1. Ta substitution for Si at the (114)[1-10] symmetric tilt GB in C11b-type WSi2, solute on the Si site 0.2 Å away from the interface plane, boundary area of 0.82 nm² per solute atom: DFT-r2SCAN (remark: not checked against measurements) segregation energy from a substitutional site in bulk WSi2 (negative if bound) -2.12 eV